Calculated properties

crystal, space group, case, functional, result
BeCdO2, I-42d, +2% uniaxial strain along [100], r²SCAN, volume 10.5 Å³/atom
monoclinic ReMo2S4SeTe, Cm, -, vdW-DF, density of states within about 0.4 eV of the Fermi level 0.588 states/eV per atom